Computed values

When HfCl4 adsorbed on a full inhibitor layer of acetylacetone (enol) (bound by Hacac → C5H7O2* + ½ H2; 2.5 per nm²), less one molecule per cell, on bare Ru(0001) slab (lateral cell area: 1.57 nm²) is calculated with optB88-vdW//r2SCAN+rVV10 (remark: not checked against measurements), the molecular adsorption energy (negative if bound) is -1.49 eV.

When one Ga atom filling a single Al vacancy 2.1 Å beneath the Al/Ni-terminated (110) facet of NiAl is calculated with rev-vdW-DF2, the Ga height above the topmost atoms of the clean surface is -2.14 Å, the Ga displacement from the ideal lattice site is 0.01 Å, the closest gallium–nickel contact distance is 2.41 Å, the closest gallium–aluminum contact distance is 2.88 Å, the Bader charge on Ga is 0.21 e and the maximal displacement magnitude among host atoms is 0.02 Å.